According to DFT-HSE06, a sheet of SnO has an electron affinity of 2.10 eV. At the DFT-PBE level, a sheet of WMoSe2Te2 (remark: doubtful) shows an electron affinity of 4.43 eV. According to RPBE, a sheet of zirconium nitride bromide has an electron affinity of 4.65 eV. According to DFT-PBE, a sheet of Ge2S3Se (remark: doubtful) has an electron affinity of 5.81 eV.